Simulation summary

non-crystalline HfAl2O5, reaction Al-O + NH3 → Al-NH2 + H-O of one molecule with one Al-O bond, at one 1.79 Å bond picked as typical, with the attacked Al bonded to 4 O, and the leaving O to 1 Al and 2 Hf at angles of 120° and 128° to the bond, in the product / r²SCAN+rVV10 (remark: a learned potential made the glass; other bonds change too; the attacked bond doesn't fully break) / leaving-group distance d(Al–O_lg) at the attacked Al 1.91 Å / Al–N_mol distance at the attacked Al 2.03 Å / N(molecule)–H(transferred) distance 3.39 Å / distance between the leaving O and the transferred H 1.01 Å
the gas-phase ligand exchange IrF6 + AlH(CH3)2 → IrHF5 + Al(CH3)2F / ωB97M-V//ωB97X-D3(BJ) (remark: not checked against measurements; strong spin-orbit coupling is left out) / ΔH_rxn at 298 K -212.1 kJ mol⁻¹ / molar Gibbs energy change on reaction at 100 °C and a pressure of 1 bar -225.1 kJ mol⁻¹ / molar Gibbs energy change on reaction at 200 °C and a pressure of 1 bar -228.1 kJ mol⁻¹ / molar Gibbs energy change on reaction at 300 °C and a pressure of 1 bar -231.0 kJ mol⁻¹ / molar Gibbs energy change on reaction at 400 °C and a pressure of 1 bar -233.7 kJ mol⁻¹
otherwise bare anatase TiO2(101) slab carrying 5.2 adsorbed HF per nm², 1.16 nm² surface cell / HSE06//r²SCAN+rVV10 / ΔV_vac relative to the unmodified surface, referenced to the bulk-like potential in the slab interior 0.30 eV
isolated neutral P–Lu atom pair, head-on impact, CM-frame energies, lowest electronic state obtained / scalar-relativistic MP2 (remark: not checked against measurements) / distance of closest approach r_0 at E = 1000 eV 0.566 Å
the reactant complex of the gas-phase ligand exchange MoOCl3 + SiH3N(CH3)2 → MoO(N(CH3)2)Cl2 + SiH3Cl, doublet / PW6B95-D3(BJ)//ωB97X-D3(BJ) (remark: not checked against measurements) / relative enthalpy at 298 K (vs. separated reactants) -111.8 kJ mol⁻¹
isolated neutral Be–W atom pair, lowest-energy electronic solution found, vs. two non-interacting atoms / scalar-relativistic PBE0 (remark: not checked against measurements) / interaction energy at a separation of 0.45 Å 649.3 eV / interaction energy at a separation of 0.5 Å 473.8 eV / interaction energy at a separation of 0.6 Å 267.3 eV
α-cristobalite SiO2(101) with 4.9 single silanols per nm², etch step (*O)3SiCl + Cl2(g) → (*O)2SiCl2 + *OCl (Cl2 breaking the Si-O back bond), 1.63 nm² cell / RPBE//r²SCAN+rVV10 (remark: not checked against measurements) / reactant adsorption energy (negative if bound) 0.10 eV / energy of the product state with respect to the non-interacting reactants 2.90 eV / energy of reaction from isolated reactants to product at the most favorable site sampled 2.85 eV
a 5-layer stack of BN in Ab Bc Ab Bc Ca stacking, sites lettered from the bottom, anions in capitals / optB86b-vdW (remark: not checked against measurements) / electrostatic potential offset of layer 2 relative to layer 1 (averaged over each layer's atoms, layers labelled from the bottom) 156.8 mV / electrostatic potential offset of layer 3 relative to layer 2 (averaged over each layer's atoms, layers labelled from the bottom) -133.2 mV / electrostatic potential offset of layer 4 relative to layer 3 (averaged over each layer's atoms, layers labelled from the bottom) 139.4 mV / electrostatic potential offset of layer 5 relative to layer 4 (averaged over each layer's atoms, layers labelled from the bottom) 117.8 mV
surface reaction ScCl3(ads) + Al(ads) → ScCl2(ads) + AlCl(ads) on Al/Sc-terminated Al3Sc(111) / r²SCAN+rVV10//rev-vdW-DF2 (remark: the same calculation in rev-vdW-DF2 missed its lab check) / activation barrier from reactants adsorbed at infinite separation 0.94 eV
interstitial oxygen atom in a metal–insulator–metal structure of orthorhombic Hf0.5Zr0.5O2 and W(001) electrodes, d = 1.9 Å from the electrode's outermost plane, interface 1, 7.5×10¹³ cm^-2 / DFT-HSE06 (remark: one site in one model; not checked against measurements) / formation energy at the metal gate Fermi level, chemical potential from O2 molecules -4.67 eV
first transition state in the aqueous cleavage of the Si-Si bond of Si(SiH3)(OH)2-SiH3 (a cluster model of silicon) by HF with H3O⁺, 3 further explicit waters, etchant at 1 mol/L, its parts already together, associative path; at this point: Si-F forms and H transfer / B3LYP-D4/C-PCM / r(Si–Si_leaving) 2.392 Å / magnitude of the imaginary wavenumber 140 1/cm / length of the forming Si–F bond 2.096 Å / angle between the forming bond and the leaving-group bond 178 °
non-crystalline In–Ga–Zn oxide with [In]:[Ga]:[Zn] = 5:1:6, O atom (bonded to 1 In and 3 Zn; 3.93 Å from the defect) at an O vacancy (charge 0; the missing O was bonded to 2 In and 2 Zn; nearest metals In at 1.4 Å, Zn at 2.2 Å, Zn at 2.6 Å, Zn at 2.6 Å and In at 2.7 Å) / HSE06 on r²SCAN geometries (remark: such values missed their lab check; a learned potential made the glass) / ¹⁷O NMR quadrupolar coupling parameter C_Q 2.66 MHz